Simulation summary

With HSEsol, we obtain for Cd4ZnSe5 in I-4m2 a theoretical direct gap Eg,dir of 1.471 eV.
Calculations on RbPF6 in R-3 with r²SCAN+D4 yield a theoretical direct gap Eg,dir of 8.664 eV.
Calculations on YAl2N3 in P3m1 with r²SCANh yield a theoretical direct gap Eg,dir of 3.782 eV.
Calculations on FeSeS in Pmn2_1 (+1.2% biaxial strain in the (100) plane) with GGA-PBE yield a theoretical direct gap Eg,dir of 0.996 eV.
With GGA-PBE, we obtain for Mg2Zn3S4Se in R3m (+1.5% biaxial strain in the (0001) plane) a theoretical direct gap Eg,dir of 1.784 eV.
With PBE0, we obtain for orthorhombic KNbO3 (-2.25% biaxial strain in the (100) plane) a theoretical direct gap Eg,dir of 4.485 eV.
With HSE, we obtain for ZrSi3O8 in Pm a theoretical direct gap Eg,dir of 5.796 eV.
Calculations on InAlAsSb in Pmm2 with GW (G0W0@PBE) yield a theoretical direct gap Eg,dir of 0.723 eV.
Calculations on a 2D form of PbBr2 with PBE0@PBE yield a theoretical direct gap Eg,dir of 4.794 eV.
With GGA-PBEsol, we obtain for Si2N2O in Cmc2_1 (+2% uniaxial strain along [100], other dimensions held) a theoretical direct gap Eg,dir of 4.611 eV.
Calculations on Al3P2As in P3m1 with PBEsol+D3 yield a theoretical direct gap Eg,dir of 2.388 eV.
With HSE06@PBE, we obtain for wurtzite SiC (-1.2% uniaxial strain along [1-100]) a theoretical direct gap Eg,dir of 5.073 eV. In the lab, unstrained SiC (cubic, F-43m) shows a smallest direct gap of 6.0 eV (300 K).